Simulation summary

r²SCAN+rVV10 predicts that the reaction WF6 → WF5* + F* at a full inhibitor layer of acetic acid (bound by AcOH + OH* → C2H3O2* + H2O; 3.4 per nm²), less one molecule per cell, on amorphous SiO₂ with 4.1 OH/nm² (1.45 nm² surface unit cell) (remark: one patch of a glass that a learned potential made; the slab has a lower form) has a reacting W···O separation at the transition state of 1.93 Å, a reacting F···Si separation at the transition state of 1.66 Å, a reacting W···F separation at the transition state of 2.53 Å and a reacting O···Si separation at the transition state of 2.26 Å.